Calculated properties

(001)-oriented orthorhombic Mn2Si surface in No. 63 by r2SCAN (remark: on (001), with the saddle 0.02 eV below the gas) → barrier to splitting gaseous NH3 in r2SCAN 0.00 eV
(111)-oriented orthorhombic Ca2LiSi3 surface in No. 69 by r2SCAN (remark: on (111), with the saddle 0.32 eV below the gas) → barrier to splitting gaseous NH3 in r2SCAN 0.00 eV
(102)-oriented tetragonal CuLaGeO surface in No. 129 by r2SCAN (remark: on (102), nearest to O) → barrier to splitting gaseous NH3 in r2SCAN 0.13 eV, barrier to splitting adsorbed NH3 in r2SCAN 0.91 eV, transition-state energy for splitting NH3 in r2SCAN 0.13 eV
(011)-oriented orthorhombic Sn2CdNiYb2 surface in No. 26 by r2SCAN (remark: on the Yb2NiSn side of (011), with the saddle 0.32 eV below the gas) → barrier to splitting gaseous NH3 in r2SCAN 0.00 eV
(100)-oriented cubic InNi4Y surface in No. 216 by r2SCAN (remark: on (100), with the saddle 0.29 eV below the gas) → barrier to splitting gaseous NH3 in r2SCAN 0.00 eV
(010)-oriented orthorhombic Zn2Ca3Ge3 surface in No. 63 by r2SCAN (remark: on (010), N next to Ca, H to Ca and Ge) → barrier to splitting gaseous NH3 in r2SCAN 0.09 eV, barrier to splitting adsorbed NH3 in r2SCAN 0.93 eV, transition-state energy for splitting NH3 in r2SCAN 0.09 eV, energy of NH3's fragments side by side in r2SCAN -0.70 eV
(10-1)-oriented monoclinic La5NSe4 surface in No. 12 by r2SCAN (remark: on (10−1), with the saddle 0.36 eV below the gas) → barrier to splitting gaseous NH3 in r2SCAN 0.00 eV
(0001)-oriented rhombohedral Hf8YCaC3N7 surface in No. 160 by r2SCAN (remark: on the second side of (0001), with the saddle 0.64 eV below the gas) → barrier to splitting gaseous NH3 in r2SCAN 0.00 eV
(100)-oriented monoclinic Sn2CoPr surface in No. 11 by r2SCAN (remark: on (100), N next to Pr, H to Pr and Sn) → barrier to splitting gaseous NH3 in r2SCAN 0.21 eV, barrier to splitting adsorbed NH3 in r2SCAN 1.09 eV, transition-state energy for splitting NH3 in r2SCAN 0.21 eV, energy of NH3's fragments side by side in r2SCAN -0.66 eV
(001)-oriented tetragonal Nb4N5 surface in No. 87 by r2SCAN (remark: on (001), with the saddle 0.27 eV below the gas) → barrier to splitting gaseous NH3 in r2SCAN 0.00 eV
Ba6ZnSnO2 in Amm2, (011) surface by r2SCAN (remark: on the first side of (011), with the saddle 0.25 eV below the gas) → barrier to splitting gaseous NH3 in r2SCAN 0.00 eV
(10-11)-oriented rhombohedral AlFe4Si3 surface in No. 146 by r2SCAN (remark: on the FeAl side of (10−11), with the saddle 0.09 eV below the gas) → barrier to splitting gaseous NH3 in r2SCAN 0.00 eV
Y5GaSiS3 in Cm, (010) surface by r2SCAN (remark: on (010), with the saddle 0.01 eV below the gas) → barrier to splitting gaseous NH3 in r2SCAN 0.00 eV
(100)-oriented tetragonal BiBa2O surface in No. 140 by r2SCAN (remark: on (100), with the saddle 0.32 eV below the gas) → barrier to splitting gaseous NH3 in r2SCAN 0.00 eV
Th4Ge3Bi in Pmmm, (001) surface by r2SCAN (remark: on the ThGe side of (001), with the saddle 0.10 eV below the gas) → barrier to splitting gaseous NH3 in r2SCAN 0.00 eV
(111)-oriented CrB-type yttrium monosilicide surface by r2SCAN (remark: on (111), with the saddle 0.06 eV below the gas) → barrier to splitting gaseous NH3 in r2SCAN 0.00 eV
(131)-oriented orthorhombic Ni2CoB3 surface in No. 63 by r2SCAN (remark: on (131), N next to B, H to Ni) → barrier to splitting gaseous NH3 in r2SCAN 0.15 eV, barrier to splitting adsorbed NH3 in r2SCAN 1.21 eV, transition-state energy for splitting NH3 in r2SCAN 0.15 eV
(120)-oriented orthorhombic Sn2La4NF surface in No. 31 by r2SCAN (remark: on (120), with the saddle 0.32 eV below the gas) → barrier to splitting gaseous NH3 in r2SCAN 0.00 eV
(110)-oriented cubic MnCo2Ge surface in No. 225 by r2SCAN (remark: on (110), N next to Co and Mn, H to Co) → barrier to splitting gaseous NH3 in r2SCAN 0.13 eV, barrier to splitting adsorbed NH3 in r2SCAN 0.90 eV, transition-state energy for splitting NH3 in r2SCAN 0.13 eV
ThAu2AlSi in P4/nmm, (112) surface by r2SCAN (remark: on (112), with the saddle 0.21 eV below the gas) → barrier to splitting gaseous NH3 in r2SCAN 0.00 eV
Zr3Al3C5 in P63/mmc, (0001) surface by r2SCAN (remark: on the Al side of (0001), with the saddle 0.41 eV below the gas) → barrier to splitting gaseous NH3 in r2SCAN 0.00 eV
(001)-oriented tetragonal Sn3Ge surface in No. 122 by r2SCAN (remark: on the SnGe side of (001), N next to Sn, H to Ge) → barrier to splitting gaseous NH3 in r2SCAN 0.50 eV, barrier to splitting adsorbed NH3 in r2SCAN 1.30 eV, transition-state energy for splitting NH3 in r2SCAN 0.5 eV, energy of NH3's fragments side by side in r2SCAN -0.47 eV
(110)-oriented cubic Ni3Zr3Sb4 surface in No. 220 by r2SCAN (remark: on (110), with the saddle 0.45 eV below the gas) → barrier to splitting gaseous NH3 in r2SCAN 0.00 eV
(103)-oriented monoclinic Ba4GeO3 surface in No. 11 by r2SCAN (remark: on (103), with the saddle 0.35 eV below the gas) → barrier to splitting gaseous NH3 in r2SCAN 0.00 eV
(110)-oriented cubic Ni3Hf3Sb4 surface in No. 220 by r2SCAN (remark: on (110), with the saddle 0.57 eV below the gas) → barrier to splitting gaseous NH3 in r2SCAN 0.00 eV
Zr2CO in R-3m, (10-14) surface by r2SCAN (remark: on (10−14), with the saddle 0.20 eV below the gas) → barrier to splitting gaseous NH3 in r2SCAN 0.00 eV
(100)-oriented cubic TlNi4Ho surface in No. 216 by r2SCAN (remark: on (100), with the saddle 0.29 eV below the gas) → barrier to splitting gaseous NH3 in r2SCAN 0.00 eV
(100)-oriented cubic Sc2CSe surface in No. 227 by r2SCAN (remark: on (100), with the saddle 0.31 eV below the gas) → barrier to splitting gaseous NH3 in r2SCAN 0.00 eV
(10-10)-oriented hexagonal V2Ti3As3 surface in No. 193 by the study of a molecule's splitting in DFT (r²SCAN, on a path from the gas that only a learned potential relaxed) (remark: on (10−10)) → barrier to splitting gaseous NH3 in r2SCAN 0.00 eV